DFT results

MgY5 (Cm) / r2SCAN / ΔEf 0.01 eV atom⁻¹
TaHf2N4 (Fd-3m) / r2SCAN / mean atomic volume 12.7 Å3/atom